DFT results

P21/c ZrO₂ with 6.25% of the cations replaced by Y and 6.25% by Ta, clamped to the polar phase's (001) plane at 0% biaxial strain, in its own lowest orientation, one quasi-random Zr28Y2Ta2O64 cell by r²SCAN+rVV10 => mean atomic charge of Y from Bader analysis 2.24 e, mean atomic charge of Zr from Bader analysis 2.68 e, mean atomic charge of Ta from Bader analysis 3.03 e, mean atomic charge of O from Bader analysis -1.34 e